Computed values

At the DFT-r2SCAN level, Pd2AsO4 in P-1 shows a net moment of 0.06 μB per atom.
At the DFT-r2SCAN level, S₆SiV₃ in No. 193 shows a net moment of 0.00 μB per atom.